First-principles data

According to r²SCAN+rVV10, a surface Zr atom (bonded to 6 O, and to O of the adsorbate; 1.3 Å below the adsorbate-free surface's top heavy atom) beside intact adsorbed H2O2 on hydroxylated m-ZrO2(-111) at a bridging OH coverage of 4.5 nm⁻² (surface coverage 0.75 nm⁻²) (remark: at best metastable, as a reacted form is lower; a bond of the surface opens) has a shortest bond length Zr-O of 2.04 Å, a longest bond length Zr-O of 2.24 Å and a bond length Zr-O (to the adsorbate) of 2.28 Å.